DFT results

Calculations on YAu₂Ga₂ in I4/mmm with r²SCAN+SOC yield a DOS near EF (about ±0.2 eV) of 0.440 states/eV per atom.
With optB86b-vdW+SOC, we obtain for the (112̄0) surface plane of U₂AsN₂ in P3̄m1 (7.6 Å film) (remark: doubtful: the cells may be in different spin or electronic states, so their differences needn't come from the stated change) a DOS near EF (about ±0.2 eV) of 1.946 states/eV per atom, a highest spin moment of any atom of 1.036 μ_B and a maximum absolute local orbital moment of 1.582 μ_B.
With GGA-PBEsol, we obtain for the (101) surface plane of Pt₃Ga in I4/mcm (4.5 Å film) (remark: doubtful) a DOS near EF (about ±0.2 eV) of 0.927 states/eV per atom.
With GGA-PBEsol, we obtain for the (100) surface plane of Ag₂CuSbSe₄ in I4̄2m (14.3 Å film) a DOS near EF (about ±0.2 eV) of 0.433 states/eV per atom.
With r²SCAN+rVV10, we obtain for the (10-10) surface of Ta2Co3Si in P63/mmc (8.3 Å film) a DOS near EF (about ±0.2 eV) of 1.009 states/eV per atom.
Calculations on the (0001) surface plane of VMo₄ in R3̄m (13.4 Å film) with r²SCAN yield a DOS near EF (about ±0.2 eV) of 0.820 states/eV per atom.
With GGA-PBEsol, we obtain for a (110) film of YScAuAg (about 10 Å thick, with Mg for the outermost Ag) a DOS near EF (about ±0.2 eV) of 0.998 states/eV per atom.
With DFT-LDA, we obtain for the (11-20) surface of Zr2S3 in R-3 (9.2 Å film) a DOS near EF (about ±0.2 eV) of 0.459 states/eV per atom.
With r²SCAN, we obtain for the (112̄0) surface plane of V₄AgGaC₂ in P6̄m2 (4.3 Å film) a DOS near EF (about ±0.2 eV) of 0.566 states/eV per atom.
Calculations on the (110) surface plane of AuNiSb in F4̄3m (6.4 Å film) with HISS+SOC (remark: doubtful) yield a DOS near EF (about ±0.2 eV) of 0.407 states/eV per atom.
Calculations on Ti4CuSi4 in C2/m with DFT-LDA yield a DOS near EF (about ±0.2 eV) of 0.511 states/eV per atom.
Calculations on the (110) surface plane of MgRuIrGe in F4̄3m (8.5 Å film) with GGA-PBEsol yield a DOS near EF (about ±0.2 eV) of 0.779 states/eV per atom.
With optPBE-vdW, we obtain for CuIn₃ in P2₁/m a DOS near EF (about ±0.2 eV) of 0.381 states/eV per atom.
With r²SCAN+SOC, we obtain for the (110) surface of Ti2Ga3 in P4/m (13.2 Å film) a DOS near EF (about ±0.2 eV) of 0.672 states/eV per atom.
With HSE, we obtain for a (10-10) film of Mg₃RhCu₂In₃ (about 13 Å thick (on the ordered crystal's own axes), with Ga for the outermost In) (remark: doubtful) a DOS near EF (about ±0.2 eV) of 0.346 states/eV per atom.
Calculations on the (100) surface plane of Pd₁₃Sn₂ in P1̄ (9.0 Å film) with GGA-PBEsol yield a DOS near EF (about ±0.2 eV) of 1.095 states/eV per atom.
Calculations on the (101) surface plane of CaCoSb₂ in P4/nmm (7.8 Å film) with MGGAC yield a DOS near EF (about ±0.2 eV) of 0.440 states/eV per atom, a near-EF spin polarization of 39.86 % and a highest spin moment of any atom of 2.074 μ_B.
Calculations on the (010) surface plane of ScWO₄ in Cmmm (6.9 Å film) with GGA-PBEsol yield a DOS near EF (about ±0.2 eV) of 0.553 states/eV per atom.
With rVV10, we obtain for a sheet of MnFeS₂ in P4̄m2 (2 layers) (remark: doubtful: the average over energy may be far from the value at the Fermi level itself, and can even change the other way) a DOS near EF (about ±0.2 eV) of 0.643 states/eV per atom.
Calculations on a sheet of TiVSn₂S₈ in P2/m (2 layers) with DFT-LDA yield a DOS near EF (about ±0.2 eV) of 0.317 states/eV per atom, a near-EF spin polarization of 60.02 % and a highest spin moment of any atom of 0.722 μ_B.
Calculations on the (112̄0) surface plane of TaWMo₂C₄ in P3m1 (5.8 Å film) with DFT-LDA yield a DOS near EF (about ±0.2 eV) of 0.574 states/eV per atom.
With HSE, we obtain for the (100) surface plane of VFePtPd in I4̄m2 (3.8 Å film) a DOS near EF (about ±0.2 eV) of 0.442 states/eV per atom, a near-EF spin polarization of -28.22 % and a highest spin moment of any atom of 3.582 μ_B.
Calculations on Au2Pd3Sn2 in C2/m with r²SCAN+SOC yield a DOS near EF (about ±0.2 eV) of 0.301 states/eV per atom.
With r²SCAN, we obtain for Sc2Co2Zn in Immm a DOS near EF (about ±0.2 eV) of 0.661 states/eV per atom.